α-cristobalite SiO2(101) with 2.4 trimethylsilyl-capped oxygen atoms and 2.4 OH groups per nm², band of the Si-O stretch of O bonded to Hf and Si (mixed with the Hf-O stretch of O bonded to Hf and Si; one mode per cell) at the reacting site after the step O-H* + HfCl4 → O-HfCl3* + HCl, 1.6 nm² supercell; r²SCAN+rVV10 (remark: one of several forms of this termination; the product may have lower forms); mean length of the stretching bonds 1.631 Å; Cartesian force constant between the bond's two atoms (along the bond) 22.5 eV/Å²; share of the named motion in the band 72 %